When Li4RhO4 in I4/m is calculated with hybrid DFT (HSE06) (remark: doubtful), the hole effective mass m$_h$* harmonically averaged over directions is 1.428 m0. We ran hybrid DFT (HSE06) on MgCd5S6 in C222 and found that its calculated VBM–CBM gap is 2.54 eV. We ran TASK on Re$_2$GaC in P6$_3$/mmc, No. 194 and found that its electronic density of states near the Fermi level (within about 0.2 eV) is 0.710 states/eV per atom. When ordered Tl$_2$Cd$_{0.5}$Hg$_{0.5}$Te$_2$ in P2/m, No. 10 is calculated with DFT (r2SCAN) (remark: doubtful: it relaxed to a cell whose proportions differ from the given one's by over 8%), the conduction-band effective mass is 0.34 m0. We ran hybrid DFT (HSE06) on Ba$_2$InO$_3$F in P4/nmm, No. 129 and found that its ΔE$_f$ is -2.65 eV per atom. We ran evGW@r2SCAN on C14H14N4O6 in P-1 and found that its calculated VBM–CBM gap is 5.47 eV. When Ir2Bi5O12 in C2/m is calculated with MACE-MPA-0 (machine-learned potential), the ΔE$_f$ is -1.23 eV per atom. When Pb$_3$Si$_5$C$_6$Ge$_2$ in P3m1, No. 156 is calculated with r2SCAN-L, the calculated VBM–CBM gap is 0.00 eV. We ran PET-OMat-S (machine-learned potential) on Fe$_2$PtAl$_3$ in P4/mmm, No. 123 (+2% uniaxial strain along [100], other dimensions held) and found that its E$_{strain}$ is 3.583 meV per atom and its uniaxial tensile stress (negative in compression) is 4.409 GPa. We ran PBEsol+D3(BJ) on LiCd$_2$GaTe$_4$ in I$\bar{4}$2m, No. 121 and found that its hole effective mass m$_h$* harmonically averaged over directions is 0.269 m0. We ran r2SCAN+SOC on ordered Sr$_2$InCu$_3$Sn$_{1.5}$Ge$_{2.5}$ in Fmm2, No. 42 (remark: doubtful: it includes the strain energy of another functional's geometry) and found that its ΔE$_f$ is -0.36 eV per atom. We ran DFT-PBEsol on Ga$_2$SbB$_2$As$_5$ in Imm2, No. 44 and found that its ΔE$_f$ is 0.05 eV per atom. When Sb$_2$STe$_2$ in P2/m, No. 10 (+2% uniaxial strain along [010]) is calculated with HSE06+D3, the calculated VBM–CBM gap is 0.40 eV. When CdAs2 (I4122) is measured, the band gap is 1.0 eV (tetragonal). When cadmium diarsenide (CdAs$_2$) in I4$_1$22, No. 98 is calculated with hybrid DFT (HSE06), the calculated VBM–CBM gap is 0.97 eV. We ran HSE06+D3 on ZrPt$_2$Se$_6$ in C2/m, No. 12 (+2.4% biaxial strain in the (001) plane) and found that its calculated VBM–CBM gap is 0.96 eV. When Ag$_2$PdO$_2$ in Immm, No. 71 (-2% biaxial strain in the (010) plane) is calculated with PET-MAD-S 1.6 (machine-learned potential), the E$_{strain}$ is 5.116 meV per atom and the mean in-plane stress σ$_∥$ (positive = tensile) is -3.202 GPa. We ran AM05 on BaLa2O2 in I4/mmm (+2% biaxial strain in the (110) plane) (remark: doubtful: it relaxed to a cell whose proportions differ from the given one's by over 8%) and found that its atomic volume is 32.8 Å³/atom. We ran optB88-vdW on ordered Sc$_{0.75}$Al$_{0.25}$N in P2$_1$/m, No. 11 and found that its relative energy E$_{rel}$ (reference: P2/m ordering) is -21.99 meV per atom. We ran mTASK on Nb$_6$CoPt in Pm$\bar{3}$, No. 200 and found that its net spin moment is 0.12 μB/atom. We ran DFT (r2SCAN) on Hf$_5$ScRh$_4$ in P4/mmm, No. 123 and found that its ΔE$_f$ is -0.70 eV per atom. We ran GW (G₀W₀@r2SCAN) on Ag$_2$HgSnSTe$_3$ in Cm, No. 8 (+1.6% biaxial strain in the (010) plane) and found that its calculated E$_g$^dir is 0.314 eV. We ran DFT (r2SCAN) on Y$_3$FeSn in Pm$\bar{3}$m, No. 221 and found that its atomic volume is 26.4 Å³/atom. When TiV$_2$Mo in Fm$\bar{3}$m, No. 225 is calculated with MACE-MPA-0 (machine-learned potential), the lowest zone-center optical phonon frequency (negative if imaginary) is 190.0 cm-1. When LaY$_3$Ag$_4$O$_4$ in I4mm, No. 107 (+1% biaxial strain in the (100) plane) is calculated with MACE-MPA-0 (machine-learned potential), the E$_{strain}$ is 1.775 meV per atom and the mean in-plane stress σ$_∥$ (positive = tensile) is 1.434 GPa.